First-principles data

1. rs-GaN with 2.08 cation% Li and 4.17 cation% Si, fully relaxed, single Ga₄₅Si₂LiN₄₈ SQS: r²SCAN+rVV10 mean Bader charge of Ga 1.76 e, mean Bader charge of Li 0.89 e, mean Bader charge of Si 3.11 e, mean Bader charge of N -1.80 e